Computed values

We ran RPBE//rev-vdW-DF2 on N$_2$ on Si-terminated MnP-type RhSi(011), axes b < a < c (remark: the same calculation in rev-vdW-DF2 missed its lab check) and found that its adsorption energy (negative if bound) is 0.05 eV and its formation energy (against NH3(g) and H2(g)) is 1.66 eV.
When the $\mathrm{Y_{Ge}}$ defect in germanium-I (1×10²⁰ cm⁻³ defects in the +1 charge state, Y displaced from the lattice site on relaxation, without phonon–carrier scattering) is calculated with HSE06 (partly with r²SCAN force constants) + T-matrix and Boltzmann transport (remark: the same calculation in r2SCAN missed its lab check on dopants that give free carriers; from a small supercell, whose images affect the defect strongly; rough, as an atom is too loosely held to be harmonic), the mean phonon-defect scattering rate from the force-constant change alone (0.5 THz) is 0.33 ns⁻¹, the mean phonon-defect scattering rate from the force-constant change alone (1 THz) is 22 ns⁻¹, the mean phonon-defect scattering rate from the force-constant change alone (1.5 THz) is 55 ns⁻¹, the mean phonon-defect scattering rate from the force-constant change alone (2 THz) is 150 ns⁻¹, the mean phonon-defect scattering rate from the force-constant change alone (3 THz) is 100 ns⁻¹ and the mean phonon-defect scattering rate from the force-constant change alone (4 THz) is 38 ns⁻¹.